Simulation summary

Within DFT-HSE06, Sc₆Ga₂C (Fm3̄m) (on the lattice of Sc6Ga2O) (remark: doubtful: the average over energy may be far from the value at the Fermi level itself, and can even change the other way) is found to have an electronic DOS in a window of about ±0.2 eV centered on the Fermi energy of 0.612 states/eV per atom.
Within DFT-r2SCAN, Sn₂PbSi (P3m1) is found to have a mass density of 6.028 g/cm3, a mean nearest-neighbour (NN) spacing of 2.685 Å, a lattice constant a of 4.493 Å, a cell parameter along the c axis of 14.90 Å and a ⟨d⟩ from the Pb site to its 4 NNs of 2.819 Å.
Within DFT-r2SCAN, Ba2SrCaTe4 (I4/mmm) is found to have an ε(0) of 15.0.
Si₃Ge (Fm3̄m) was studied in DFT-PBEsol (remark: doubtful: the k-mesh, or the interpolation on it, may be too coarse), where its electronic DOS in a window of about ±0.2 eV centered on the Fermi energy equals 0.452 states/eV per atom and its mean Fermi speed equals 14.46 10⁵ m/s.
BaPbHfZrO₆ (Cm) was studied in DFT (LDA), where its mean electronic dielectric constant ε∞ equals 5.396 and its zero-frequency electronic refractive index (directional average) equals 2.323.
KBaHgSb (F4̄3m) was studied in DFT-PBEsol (remark: without LO-TO splitting), where its maximum zone-center phonon frequency (no LO-TO splitting) equals 125 cm⁻¹.
TiWC (P31m) was studied in DFT-HSE06, where its electronic DOS in a window of about ±0.2 eV centered on the Fermi energy equals 0.298 states/eV per atom.
Within GW (G0W0 from r²SCAN), AgMgAsS₄ (I4̄) is found to have a theoretical smallest direct gap of 3.325 eV.
Within DFT-HSE06, K₂PBr₅ (I4mm) (remark: doubtful: it includes the strain energy of another functional's geometry) is found to have an E_form of -1.13 eV/atom.
Within DD-RSH-CAM, BSiAsN₄ (R3) is found to have a theoretical smallest direct gap of 6.925 eV.
RbKH₂I₄ (I222) was studied in DFT-HSE06 (remark: doubtful), where its directionally averaged hole effective mass (harmonic mean) equals 0.845 m₀.
TiTa2Sb (Ama2) was studied in DFT-PBEsol (remark: doubtful: the average over energy may be far from the value at the Fermi level itself, and can even change the other way), where its electronic DOS in a window of about ±0.2 eV centered on the Fermi energy equals 1.054 states/eV per atom.